We ran PBEsol on the (2-1-12) surface of Mg2Zr7C3N6 (P-31m) and found that its WF is 3.2 eV.
We ran r2SCAN on hexagonal Cu2Ni3Y(20-21) surface (P6/mmm) (nonmagnetic calculation) and found that its WF is 4.0 eV.
In the lab, TiSi2 (Fddd) shows a work function of 3.95 eV. We ran r2SCAN on C54-TiSi2(311) surface and found that its WF is 4.1 eV.
We ran r2SCAN on orthorhombic In4NiSr(150) surface (Cmcm) (nonmagnetic calculation) and found that its WF is 3.7 eV.